DFT (PBE) gives Zr2CN [R-3m] ((0001) plane strained biaxially by +0.75%) an average DOS within approximately ±0.2 eV of the Fermi level of 0.254 states/eV per atom and a mean magnitude of the group velocity on the Fermi surface of 8.106 10⁵ m/s.

DFT (PBE) gives LuFePt intermetallic [Imma] an average DOS within approximately ±0.2 eV of the Fermi level of 0.700 states/eV per atom, a spin polarization near the Fermi level of -36.84 % and a maximum spin magnetic moment on a single atom of 2.428 μB.

rev-vdW-DF2 gives HfTe2 (hafnium(IV) telluride) [P-3m1] an average DOS within approximately ±0.2 eV of the Fermi level of 0.285 states/eV per atom, an intraband plasma frequency ωp (isotropic average) of 2.389 eV, an ab-plane unscreened plasma frequency of 2.736 eV, a Drude plasma energy ħω_p along the c axis of 1.464 eV, a direction-averaged resistivity scaling figure of merit (ρ0λ) of 44.34 10⁻¹⁶ Ω m² and a basal-plane resistivity scaling figure of merit (ρ0λ) of 34.91 10⁻¹⁶ Ω m².

RPBE gives SiGe [P63/mmc] an average DOS within approximately ±0.2 eV of the Fermi level of 0.351 states/eV per atom and a mean magnitude of the group velocity on the Fermi surface of 11.88 10⁵ m/s.

r2SCAN meta-GGA gives the mercury lead selenide HgPbSe2 [P4/mmm] an average DOS within approximately ±0.2 eV of the Fermi level of 0.227 states/eV per atom and a mean magnitude of the group velocity on the Fermi surface of 7.219 10⁵ m/s.

DFT-LDA gives L12 yttrium trialuminide an average DOS within approximately ±0.2 eV of the Fermi level of 0.303 states/eV per atom and a mean magnitude of the group velocity on the Fermi surface of 7.990 10⁵ m/s.

DFT (PBE) predicts that Ti3Zn intermetallic [Pmm2] ((001) in-plane biaxial strain of +1.5%, no out-of-plane cell relaxation) has an average DOS within approximately ±0.2 eV of the Fermi level of 1.129 states/eV per atom, a mean magnitude of the group velocity on the Fermi surface of 1.377 10⁵ m/s, a strain energy per atom of 4.392 meV atom⁻¹ and an average of the two in-plane principal stresses (tension taken as positive) of 3.498 GPa.

PBEsol+D3(BJ) gives the magnesium copper bismuth bromide MgCuBiBr [P4/mmm] an average DOS within approximately ±0.2 eV of the Fermi level of 0.552 states/eV per atom and a mean magnitude of the group velocity on the Fermi surface of 4.788 10⁵ m/s.

DFT-LDA predicts that SrTaO2Se [P4/mmm] has an average DOS within approximately ±0.2 eV of the Fermi level of 0.308 states/eV per atom.

DFT-LDA gives the tungsten molybdenum nitride WMo3N4 [P-3m1] ((0001) plane strained biaxially by +2%) an average DOS within approximately ±0.2 eV of the Fermi level of 0.400 states/eV per atom.

DFT (PBE) predicts that the hafnium titanium tantalum nitride HfTi2Ta2N5 [R3m] (remark: doubtful) has an average DOS within approximately ±0.2 eV of the Fermi level of 0.367 states/eV per atom.

DFT (PBEsol) predicts that TaGeC2 [P63mc] has an average DOS within approximately ±0.2 eV of the Fermi level of 0.293 states/eV per atom.

PBE+D3(BJ) gives TiMo2S3Se3 [P3m1] an average DOS within approximately ±0.2 eV of the Fermi level of 0.163 states/eV per atom.

DFT (PBEsol) predicts that the iridium tungsten oxide IrWO5 [Amm2] ((001) plane strained biaxially by -1.6%) has an average DOS within approximately ±0.2 eV of the Fermi level of 0.224 states/eV per atom, a strain energy per atom of 13.33 meV atom⁻¹ and an average of the two in-plane principal stresses (tension taken as positive) of -10.42 GPa.

WC gives the hafnium niobium nitride Hf2NbN3 [Immm] (constrained to the Ti2NbN3 lattice) an average DOS within approximately ±0.2 eV of the Fermi level of 0.284 states/eV per atom.

r2SCAN meta-GGA gives TaN (tantalum(III) nitride) [P63/mmc] ((11-20) plane strained biaxially by -0.5%) an average DOS within approximately ±0.2 eV of the Fermi level of 0.145 states/eV per atom, a strain energy per atom of 1.316 meV atom⁻¹ and an average of the two in-plane principal stresses (tension taken as positive) of -3.647 GPa.

DFT (PBEsol) predicts that HfWSbP [Imm2] ((001) plane strained biaxially by +1.2%) has an average DOS within approximately ±0.2 eV of the Fermi level of 0.163 states/eV per atom.

WC gives the potassium barium titanium oxide KBaTi2O6 [P4/mmm] ((001) in-plane biaxial strain of +2.4%, no out-of-plane cell relaxation) an average DOS within approximately ±0.2 eV of the Fermi level of 0.489 states/eV per atom.

DFT (PBE) predicts that Zn2PbSn [Pm] has an average DOS within approximately ±0.2 eV of the Fermi level of 0.403 states/eV per atom and a mean magnitude of the group velocity on the Fermi surface of 11.08 10⁵ m/s.

LAK predicts that TiTaAl6 intermetallic [Cmmm] has an average DOS within approximately ±0.2 eV of the Fermi level of 0.259 states/eV per atom.

DFT-LDA predicts that CaGe2 (calcium digermanide) [Cmmm] has an average DOS within approximately ±0.2 eV of the Fermi level of 0.384 states/eV per atom and an energy difference ΔE with respect to the R-3m phase of 105.8 meV atom⁻¹.

DFT (PBEsol) gives ZrSiGe2 [P3m1] an average DOS within approximately ±0.2 eV of the Fermi level of 0.727 states/eV per atom.

DFT (PBE) gives NiSb (nickel monoantimonide) [F-43m] an average DOS within approximately ±0.2 eV of the Fermi level of 0.855 states/eV per atom, a mean magnitude of the group velocity on the Fermi surface of 6.630 10⁵ m/s and an energy difference ΔE with respect to the P63/mmc phase of 450.0 meV atom⁻¹.

r²SCAN+D3(BJ) predicts that NaInO [F-43m] (remark: doubtful) has an average DOS within approximately ±0.2 eV of the Fermi level of 0.078 states/eV per atom.